DFT results

elementary step RuCl₂(CO)₃* → RuCl(CO)₃* + Cl* on CH₃-covered Ru(0001) with 3.9 preadsorbed CH₃ per nm², simulation cell of 1.02 nm² in the surface plane | harmonic transition-state theory on r2SCAN+rVV10//rev-vdW-DF2 (remark: the same calculation in rev-vdW-DF2 missed its lab check on clean surfaces' barriers; it may split as it lands; may be too fast, as any rise to the separated fragments isn't counted) | log10 of the forward rate constant in s⁻¹ (200 °C) 11.0 | log10 of the forward rate constant in s⁻¹ (300 °C) 11.2 | log10 of the forward rate constant in s⁻¹ (400 °C) 11.3